Computed values

Crystal  Symmetry  Case  Theory  Remark  Result  measured
thortveitite-type In2Ge2O7  C2/m  -  HSE  -  computed Eg 3.89 eV  band gap 4.43 eV
tetragonal In2AuTi  P4/mmm, no. 123  -  vdW-DF-cx  -  mean atomic volume 18.8 Å3/atom  -
tetragonal ZnAgPd2  P4/mmm, no. 123  -  GGA-PBEsol  -  computed Eg 0.00 eV  -
Au4AgSn3  Pmm2  -2% uniaxial strain along [001]  PET-OMat-S (machine-learned potential)  -  softest optical mode frequency at q = 0 (negative if unstable) 27.93 cm^-1  -
orthorhombic mercuric oxide  -  +2.25% shear deformation between [100] and [001]  HSE12  -  computed Eg 2.99 eV  unstrained HgO (montroydite, Pnma): band gap 1.9 eV
marcasite-type RuAs2  Pnnm  +2% uniaxial strain along [001]  HSE  -  computed lowest direct bandgap 1.521 eV  -
trigonal V2MoS4Se2  P-3m1, no. 164  -  rVV10  -  DOS near EF (about ±0.2 eV) 0.512 states/eV per atom; spin polarisation near the Fermi level -9.35 %; G_VRH 28.69 GPa; polycrystalline Young's modulus (Hill) 70.71 GPa; stiffness matrix element C11 136.1 GPa; stiffness matrix element C12 13.49 GPa  -
tetragonal ZrHfSi  P4/nmm, no. 129  constrained to the HfTiSi lattice  r²SCAN  without LO-TO splitting  highest Γ-point phonon frequency 405 cm^-1  -
orthorhombic Pt5V  Cmmm, no. 65  -  r²SCAN  -  softest optical mode frequency at q = 0 (negative if unstable) 92.20 cm^-1  -
tetragonal GaNi2Nb  P4/mmm, no. 123  -  GGA-PBEsol  -  Debye temperature from elastic wave velocities 410.2 K  GaNi2Nb (Heusler, Fm-3m): Debye temperature 240 K
hexagonal Al3Au2Ba  P6/mmm, no. 191  -  r²SCAN  -  D_calc 7.995 g/cc; average nearest-neighbor distance 2.835 Å; cell length a 5.863 Å; cell length c 4.271 Å; mean Au-site bond distance (CN = 6) 2.725 Å  -
tetragonal PtCaTe  I41md, no. 109  -  PET-OMat-S (machine-learned potential)  -  E_f -0.97 eV atom⁻¹  -
BaMg3  Pmmm  -  GGA-PBEsol  doubtful  mean Fermi speed 4.486 10⁵ m/s  -
MnNi2Ga  P4/mmm  on the lattice of MnIr2Ga  HSE  -  net magnetization 1.50 μ_B/atom  unstrained MnNi2Ga (L21, Fm-3m): saturation moment per atom 1.04 μB (spontaneous magnetisation at 4.2 or 5 K)
hexagonal vanadium diboride  -  -  RPA@r²SCAN  -  E_f -0.72 eV atom⁻¹  formation enthalpy -48.7 kcal/mol (298 K)
V2MoCr  F-43m  -  r²SCAN  -  cell length a 5.965 Å; D_calc 7.819 g/cc; average nearest-neighbor distance 2.583 Å  -
NaGaAs  C2/m  at 1.5 GPa  HSE  -  maximum first-shell bond length around sodium 2.967 Å; volume change -3.778 %  -
rhombohedral Cr2Ti3  R-3m, no. 166  -  HSE  -  stiffness matrix element C33 328.2 GPa; stiffness matrix element C44 78.65 GPa; polycrystalline Poisson's ratio ν (Hill average) 0.294; longitudinal acoustic velocity (polycrystalline average) 6.975 km s⁻¹; shear sound speed (polycrystalline) 3.770 km s⁻¹; Debye temperature from elastic wave velocities 514.6 K  -
tetragonal Pd3Fe2Mn  P4/mmm, no. 123  -  GGA-PBEsol  not the ground state  mean atomic volume 13.5 Å3/atom  -
rhombohedral SnBaNa2Cl6  R3, no. 146  constrained to the Na2SrSnCl6 lattice  HSE  without LO-TO splitting  highest Γ-point phonon frequency 217 cm^-1  -
tetragonal Al2Ni3AgHf2  P-4m2, no. 115  -  GGA-PBEsol  -  E_f -0.48 eV atom⁻¹  -
cubic Ca4Te3O  Pm-3m, no. 221  -  MS1  -  directionally averaged hole effective mass (harmonic mean) 0.817 m_e  -
tetragonal ZnCuZr2  P4/mmm, no. 123  -  HSE12s  without LO-TO splitting  highest Γ-point phonon frequency 178 cm^-1  -
tetragonal ZnSc2BaSe5  I4/mcm, no. 140  -  GGA-PBEsol  -  bulk modulus B0 64 GPa  -